hydroxyl-terminated monoclinic HfO₂ (1̄11) (terminal OH: 2.3 nm⁻², bridging OH: 2.3 nm⁻², H₂O: 2.3 nm⁻²), Mo atom (bonded to 6 F, and to 2 O of the surface) of intact adsorbed MoF6, coverage 0.76 per nm²; HSE06 ΔSCF on r2SCAN+rVV10 geometries (remark: its lab check passed, but had no case like this; its calibration, in a metal, may not carry over; a bond of the surface opens; less sure, as electrons probably drifted into a level that the hole pulls down; functionals disagree widely; less sure for a transition metal in a compound); E_B(Mo 3d5/2) (adsorbate-free surface E_vac = 0, calibrated to one experimental line): 240.57 eV
the reaction Mo((CH3)3CN)2(N(CH3)2)2* → Mo(CH3C(CH2)(CH3)N)((CH3)3CN)(N(CH3)2)2* + H* on Mo(321) precovered with 1.8 (CH3)3CN per nm², 1.67 nm² cell; harmonic transition-state theory on r2SCAN+rVV10//rev-vdW-DF2 (remark: the same calculation in rev-vdW-DF2 missed its lab check on clean surfaces' barriers; it may split as it lands; may be too fast, as any rise to the separated fragments isn't counted); lg(k_fwd/s⁻¹) at 200 °C: 10.8; lg(k_fwd/s⁻¹) at 300 °C: 11.0; lg(k_fwd/s⁻¹) at 400 °C: 11.2